Simulation summary

the transition state of the gas-phase abstraction Ni(acac)2 + NH2 → Ni(CH3C(O)CHC(CH2)O)(acac) + NH3, quartet path; acac: acetylacetonate; ωB97X-D3(BJ); absolute value of the imaginary frequency 1840 cm-1; net charge of the first reactant fragment from Hirshfeld population analysis 0.05 e; integrated spin density on the atoms of reactant 1 2.43